Calculations on Hf1 Pb1 S3(010) surface [Pnma] (3.8 Å thick layer) with SevenNet-l3i5 (machine-learned potential) yield a surface energy per unit area of 0.25 J/m^2.
With PBE+D3(BJ), we obtain for a freestanding sheet of GeAs2-type SiP2 (number of layers: 1) (remark: doubtful) a conduction-band effective mass of 0.27 m0.
With DFT-PBE, we obtain for neutral antisite In on the Sc sublattice (In(Sc)) (site 2 of 2) in In1 N6 Sc4 Y1 [Cmmm] (24-atom host supercell) a calculated widest DOS gap near the Fermi level E_F of 0.701 eV and a calculated gap between the highest occupied and lowest unoccupied levels of 0.701 eV.
Calculations on Ge2 Th1(100) surface [Cmmm] (6.0 Å thick layer) with DFT-PBEsol yield a surface energy per unit area of 1.23 J/m^2.
Calculations on a sheet of Bi2Sb2Se3Te3 [Pm] (2 layers) with HSE06@PBE yield a calculated band-gap energy of 0.61 eV.
Calculations on an As-on-Se substitution (As(Se)) (next to 1 Mg and 3 Y) in Mg1 Se8 Y4 Zn1 [I-4m2] (1 out of 16) with DFT-PBE (remark: doubtful) yield a net μ_spin per cell of 0.224 μB and a largest atomic spin magnetic moment of 0.061 μB.
With DFT-r2SCAN, we obtain for the (001) surface of AlNO4 [P21] (7.9 Å film) a calculated direct band gap of 2.102 eV.
With DFT-PBEsol, we obtain for the (001) surface of Ba2CuO3 [Immm] (6.5 Å film) a surface energy per unit area of 0.45 J/m^2.